- Ru(O2CH)⁺ + O2CH + 2e⁻ channel in electron ionization of gas-phase Ru(O2CH)2: PBE0-D3(BJ)//ωB97X-D3(BJ) (remark: not checked against measurements) thermochemical reaction threshold ΔE(0 K) 12.16 eV